DFT results

According to HSE06 + one-dimensional multiphonon theory, vanadium (V, which isn't a vacancy) on Zn's site in wurtzite ZnO (space group P63mc) (net spin 0 μB at charge +3 and 1 μB at charge +2) (remark: other routes probably dominate; the repulsion is overstated; such values missed their lab check badly, and real capture can be far faster) has a direct nonradiative multiphonon hole capture cross section at T = 300 K, initial charge state +2 of 1.1e-24 cm², a direct nonradiative multiphonon hole capture cross section at T = 450 K, initial charge state +2 of 6.7e-24 cm² and a Cp (300 K, direct multiphonon capture, defect charge q = +2 before capture) of 9.8e-18 cm³/s. At the DD-r2SCAN + one-dimensional multiphonon theory with HSE06 coupling level, Ti_Zn in ZnSe (total magnetic moment 0 μB for q = +2 and 1 μB for q = +1) (remark: other routes probably dominate; such values missed their lab check badly, and real capture can be far faster) shows a direct nonradiative multiphonon hole capture cross section at T = 300 K, initial charge state +1 of 8.2e-22 cm². At the r2SCAN + one-dimensional multiphonon theory with HSE06 coupling level, a V_Ga-S_As pair in GaAs (total magnetic moment 1 μB for q = -1 and 0 μB for q = -2) (remark: from an extrapolated curve; other routes probably dominate; such values missed their lab check badly, and real capture can be far faster) shows a direct nonradiative multiphonon hole capture cross section at T = 300 K, initial charge state -2 of 5e-16 cm². At the HSE06 + one-dimensional multiphonon theory level, a V_O-Y_Zr pair in HfZrO4 (space group Pc) (O site, 1 Hf + 2 Zr neighbours at a mean 2.11 Å, net moment 1 μB at charge +2 and 0 μB at charge +1) (remark: the host also self-traps holes; such values missed their lab check badly, and real capture can be far faster) shows a direct nonradiative multiphonon hole capture cross section at T = 300 K, initial charge state +1 of 1.6e-17 cm², a direct nonradiative multiphonon hole capture cross section at T = 150 K, initial charge state +1 of 1e-18 cm², a direct nonradiative multiphonon hole capture cross section at T = 450 K, initial charge state +1 of 6e-17 cm², a Cp (300 K, direct multiphonon capture, defect charge q = +1 before capture) of 1.2e-10 cm³/s and an Ea of the hole-capture cross-section σp(T) around 300 K (initial charge state q = +1) of 0.09 eV. According to HISS + one-dimensional multiphonon theory with HSE06 coupling, Ge_P in InP (total magnetic moment 1 μB for q = 0 and 0 μB for q = -1) (remark: from an extrapolated curve; near or past the s-wave limit, so it only shows fast capture; such values missed their lab check badly, and real capture can be far faster) has a direct nonradiative multiphonon hole capture cross section at T = 300 K, initial charge state -1 of 2.6e-13 cm². At the r2SCAN + one-dimensional multiphonon theory with HSE06 coupling level, a Si_C-Al_Si pair in 4H-SiC (on the quasi-cubic site of C and the quasi-cubic site of Si, net spin 1 μB at charge 0 and 0 μB at charge -1) (remark: the pair isn't bound at some charges; other routes probably dominate; such values missed their lab check badly, and real capture can be far faster) shows a σn(T = 300 K) for direct multiphonon capture of an electron at a defect of charge 0 of 3.8e-21 cm². At the HISS + one-dimensional multiphonon theory with HSE06 coupling level, a H_i-O_N pair in GaN (spin magnetic moments of 0 and 1 μB in charge states +2 and +1, respectively, metastable in charge state +2) (remark: one charge is never the lowest (negative U); the pair isn't bound at some charges; from an extrapolated curve; near or past the s-wave limit, so it only shows fast capture; such values missed their lab check badly, and real capture can be far faster) shows a σn(T = 300 K) for direct multiphonon capture of an electron at a defect of charge +2 of 6.4e-13 cm². At the DD-r2SCAN + one-dimensional multiphonon theory with HSE06 coupling level, Mg_Sn in rutile SnO2 (total magnetic moment 2 μB for q = 0 and 1 μB for q = -1) (remark: the carrier changes its orbital on the way; from an extrapolated curve; near or past the s-wave limit, so it only shows fast capture; such values missed their lab check badly, and real capture can be far faster) shows a direct nonradiative multiphonon hole capture cross section at T = 300 K, initial charge state -1 of 2.6e-13 cm². At the HSE06 + one-dimensional multiphonon theory level, Cu_Ti in anatase (TiO2) (total magnetic moment 5 μB for q = +2 and 4 μB for q = +1) (remark: the same atoms are lower as another defect; the host also self-traps holes; from an extrapolated curve; such values missed their lab check badly, and real capture can be far faster) shows a direct nonradiative multiphonon hole capture cross section at T = 300 K, initial charge state +1 of 6.7e-16 cm², a direct nonradiative multiphonon hole capture cross section at T = 150 K, initial charge state +1 of 4.1e-16 cm², a direct nonradiative multiphonon hole capture cross section at T = 450 K, initial charge state +1 of 7.9e-16 cm², a Cp (300 K, direct multiphonon capture, defect charge q = +1 before capture) of 6.4e-09 cm³/s and an Ea of the hole-capture cross-section σp(T) around 300 K (initial charge state q = +1) of 0.01 eV. At the DD-r2SCAN + one-dimensional multiphonon theory with HSE06 coupling level, Cr on Ti's site in tetragonal SrTiO3 (space group I4/mcm) (net spin 0 μB at charge +2 and 1 μB at charge +1) (remark: the same atoms are lower as another defect; a lower electronic state was found; depends on the cell's size; may include a distortion of the host itself; other routes probably dominate; such values missed their lab check badly, and real capture can be far faster) shows a direct nonradiative multiphonon hole capture cross section at T = 300 K, initial charge state +1 of 1.2e-17 cm². At the HISS + one-dimensional multiphonon theory with HSE06 coupling level, Pd_Cd in CdTe (total magnetic moment 3 μB for q = +1 and 2 μB for q = 0) (remark: near or past the s-wave limit, so it only shows fast capture; such values missed their lab check badly, and real capture can be far faster) shows a direct nonradiative multiphonon hole capture cross section at T = 300 K, initial charge state 0 of 2.3e-14 cm². At the r2SCAN + one-dimensional multiphonon theory with HSE06 coupling level, Sb on Si's site next to interstitial C in diamond cubic Si (space group Fd-3m) (net spin 1 μB at charge 0 and 0 μB at charge -1) (remark: one charge would lose its carrier to a band; such values missed their lab check badly, and real capture can be far faster) shows a σn(T = 300 K) for direct multiphonon capture of an electron at a defect of charge 0 of 1.6e-15 cm². At the HSE06 + one-dimensional multiphonon theory level, a Si_N-Mg_Si pair in beta-Si3N4 (N sublattice position coordinated by 3 Si atoms, mean separation 1.73 Å, total spin magnetization 1 μB (charge state 0), 0 μB (charge state -1), metastable state of the 0 defect) (remark: it has rearranged away from the named sites; such values missed their lab check badly, and real capture can be far faster) shows a σn(T = 300 K) for direct multiphonon capture of an electron at a defect of charge 0 of 7.7e-21 cm², a σn(T = 150 K) for direct multiphonon capture of an electron at a defect of charge 0 of 3.9e-21 cm², a σn(T = 450 K) for direct multiphonon capture of an electron at a defect of charge 0 of 1.8e-20 cm², a direct multiphonon electron capture coefficient at 300 K for the defect in charge state 0 of 1.1e-13 cm³/s and an activation energy of the electron capture cross-section near 300 K, charge state 0 of 0.04 eV. According to HSE06 + one-dimensional multiphonon theory, interstitial F in α-quartz SiO2 (space group P3221) (net spin 0 μB at charge +1 and 1 μB at charge 0, in a metastable form at charge 0) (remark: the same atoms are lower as another defect; a lower electronic state was found; such values missed their lab check badly, and real capture can be far faster) has a direct nonradiative multiphonon hole capture cross section at T = 300 K, initial charge state 0 of 1.1e-19 cm², a direct nonradiative multiphonon hole capture cross section at T = 150 K, initial charge state 0 of 2.4e-21 cm², a direct nonradiative multiphonon hole capture cross section at T = 450 K, initial charge state 0 of 1.3e-18 cm², a Cp (300 K, direct multiphonon capture, defect charge q = 0 before capture) of 6.3e-13 cm³/s and an Ea of the hole-capture cross-section σp(T) around 300 K (initial charge state q = 0) of 0.17 eV. At the r2SCAN + one-dimensional multiphonon theory with HSE06 coupling level, a Zn_Ga-Mg_Zn pair in InGaZnO4 (space group P2/m) (no cation disorder, net spin moment per supercell 1 μB in charge state 0 and 0 μB in charge state -1) (remark: other routes probably dominate; such values missed their lab check badly, and real capture can be far faster) shows a σn(T = 300 K) for direct multiphonon capture of an electron at a defect of charge 0 of 2.2e-23 cm². According to r2SCAN + one-dimensional multiphonon theory with HSE06 coupling, Re_Al in AlN (spin magnetic moments of 5 and 4 μB in charge states -1 and -2, respectively, metastable in charge state -2) (remark: the carrier changes its orbital on the way; such values missed their lab check badly, and real capture can be far faster) has a σn(T = 300 K) for direct multiphonon capture of an electron at a defect of charge -1 of 9.1e-19 cm². At the HISS + one-dimensional multiphonon theory with HSE06 coupling level, F_O in theta-Al2O3 (O sublattice position coordinated by 3 Al atoms, mean separation 1.79 Å, total spin magnetization 1 μB (charge state 0), 0 μB (charge state -1), metastable state of the -1 defect) (remark: one charge is never the lowest (negative U); such values missed their lab check badly, and real capture can be far faster) shows a σn(T = 300 K) for direct multiphonon capture of an electron at a defect of charge 0 of 1.5e-14 cm². At the r2SCAN + one-dimensional multiphonon theory with HSE06 coupling level, an O_i-V_Si pair in zinc-blende SiGe (space group F-43m) (ordered compound, not a random alloy, M_tot(q = -1) = 1 μB, M_tot(q = -2) = 0 μB) (remark: the same atoms are lower as another defect; such values missed their lab check badly, and real capture can be far faster) shows a σn(T = 300 K) for direct multiphonon capture of an electron at a defect of charge -1 of 1.3e-16 cm². At the DD-r2SCAN + one-dimensional multiphonon theory with HSE06 coupling level, Sr_Zr in baddeleyite (ZrO2) (total magnetic moment 1 μB for q = -1 and 0 μB for q = -2) (remark: one charge is never the lowest (negative U); the host also self-traps holes; from an extrapolated curve; near or past the s-wave limit, so it only shows fast capture; such values missed their lab check badly, and real capture can be far faster) shows a direct nonradiative multiphonon hole capture cross section at T = 300 K, initial charge state -2 of 1e-13 cm². According to HSE06 + one-dimensional multiphonon theory, Ge on Hf's site in HfSiO4 (space group I41/amd) (net spin 0 μB at charge 0 and 1 μB at charge -1) (remark: one charge is never the lowest (negative U); from an extrapolated curve; such values missed their lab check badly, and real capture can be far faster) has a σn(T = 300 K) for direct multiphonon capture of an electron at a defect of charge 0 of 2.7e-18 cm², a σn(T = 150 K) for direct multiphonon capture of an electron at a defect of charge 0 of 7.2e-19 cm², a σn(T = 450 K) for direct multiphonon capture of an electron at a defect of charge 0 of 8.9e-18 cm², a direct multiphonon electron capture coefficient at 300 K for the defect in charge state 0 of 1.3e-11 cm³/s and an activation energy of the electron capture cross-section near 300 K, charge state 0 of 0.07 eV. At the HISS + one-dimensional multiphonon theory with HSE06 coupling level, Mn on Ga's site in zinc-blende GaP (space group F-43m) (net spin 4 μB at charge 0 and 5 μB at charge -1) (remark: from an extrapolated curve; other routes probably dominate; such values missed their lab check badly, and real capture can be far faster) shows a direct nonradiative multiphonon hole capture cross section at T = 300 K, initial charge state -1 of 5.6e-14 cm². At the HSE06 + one-dimensional multiphonon theory level, Ni on Ga's site in zinc-blende GaSb (space group F-43m) (net spin 2 μB at charge -1 and 1 μB at charge -2) (remark: from an extrapolated curve; other routes probably dominate; such values missed their lab check badly, and real capture can be far faster) shows a direct nonradiative multiphonon hole capture cross section at T = 300 K, initial charge state -2 of 3.1e-20 cm², a direct nonradiative multiphonon hole capture cross section at T = 150 K, initial charge state -2 of 3.5e-24 cm², a direct nonradiative multiphonon hole capture cross section at T = 450 K, initial charge state -2 of 2.6e-18 cm², a Cp (300 K, direct multiphonon capture, defect charge q = -2 before capture) of 5.4e-13 cm³/s and an Ea of the hole-capture cross-section σp(T) around 300 K (initial charge state q = -2) of 0.31 eV. At the r2SCAN + one-dimensional multiphonon theory with HSE06 coupling level, Te on O's site in bixbyite In2O3 (space group Ia-3) (net spin 0 μB at charge +2 and 1 μB at charge +1) (remark: one charge is never the lowest (negative U); from an extrapolated curve; other routes probably dominate; such values missed their lab check badly, and real capture can be far faster) shows a σn(T = 300 K) for direct multiphonon capture of an electron at a defect of charge +2 of 5e-18 cm². At the DD-r2SCAN + one-dimensional multiphonon theory with HSE06 coupling level, a V_O-W_Hf pair in monoclinic HfO2 (O site with 3 Hf at avg. 2.08 Å, spin moment 2 μB for charge +2 and 1 μB for charge +1, metastable state at charges +2 and +1) (remark: other routes probably dominate; such values missed their lab check badly, and real capture can be far faster) shows a σn(T = 300 K) for direct multiphonon capture of an electron at a defect of charge +2 of 7.2e-23 cm². According to r2SCAN + one-dimensional multiphonon theory with HSE06 coupling, Ir_C in diamond (C) (total magnetic moment 1 μB for q = 0 and 0 μB for q = -1) (remark: from an extrapolated curve; such values missed their lab check badly, and real capture can be far faster) has a σn(T = 300 K) for direct multiphonon capture of an electron at a defect of charge 0 of 3.8e-16 cm². At the r2SCAN + one-dimensional multiphonon theory with HSE06 coupling level, Hf on Ga's site next to a vacancy of Ga in beta-Ga2O3 (space group C2/m) (on the Ga site with 4 O neighbours at a mean 1.84 Å and the Ga site with 4 O neighbours at a mean 1.84 Å, net spin 1 μB at charge -1 and 0 μB at charge -2, in a metastable form at charge -1) (remark: it has rearranged away from the named sites; one charge is never the lowest (negative U); the host also self-traps holes; from an extrapolated curve; near or past the s-wave limit, so it only shows fast capture; such values missed their lab check badly, and real capture can be far faster) shows a direct nonradiative multiphonon hole capture cross section at T = 300 K, initial charge state -2 of 1.6e-13 cm². According to DD-r2SCAN + one-dimensional multiphonon theory with HSE06 coupling, a vacancy of Si in ZrSiO4 (space group I41/amd) (net spin 1 μB at charge -1 and 0 μB at charge -2, in a metastable form at charge -2) (remark: one charge is never the lowest (negative U); one vibration describes it poorly; the repulsion is overstated; depends on where the coupling is taken; such values missed their lab check badly, and real capture can be far faster) has a σn(T = 300 K) for direct multiphonon capture of an electron at a defect of charge -1 of 2e-22 cm². At the HSE06 + one-dimensional multiphonon theory level, a Ga_Ge-Al_Ge pair in Ge (total magnetic moment 1 μB for q = -1 and 0 μB for q = -2) (remark: the pair isn't bound at some charges; the carrier changes its orbital on the way; from an extrapolated curve; other routes probably dominate; such values missed their lab check badly, and real capture can be far faster) shows a σn(T = 300 K) for direct multiphonon capture of an electron at a defect of charge -1 of 5.8e-19 cm², a σn(T = 150 K) for direct multiphonon capture of an electron at a defect of charge -1 of 1.1e-20 cm², a σn(T = 450 K) for direct multiphonon capture of an electron at a defect of charge -1 of 3.2e-18 cm², a direct multiphonon electron capture coefficient at 300 K for the defect in charge state -1 of 1.5e-11 cm³/s and an activation energy of the electron capture cross-section near 300 K, charge state -1 of 0.13 eV. At the HSE06 + one-dimensional multiphonon theory level, Sc_Ce in ceria (CeO2) (total magnetic moment 3 μB for q = +2 and 2 μB for q = +1) (remark: the same atoms are lower as another defect; from an extrapolated curve; other routes probably dominate; such values missed their lab check badly, and real capture can be far faster) shows a σn(T = 300 K) for direct multiphonon capture of an electron at a defect of charge +2 of 6.9e-21 cm², a σn(T = 150 K) for direct multiphonon capture of an electron at a defect of charge +2 of 4.1e-22 cm², a σn(T = 450 K) for direct multiphonon capture of an electron at a defect of charge +2 of 7.3e-20 cm², a direct multiphonon electron capture coefficient at 300 K for the defect in charge state +2 of 3.9e-14 cm³/s and an activation energy of the electron capture cross-section near 300 K, charge state +2 of 0.14 eV.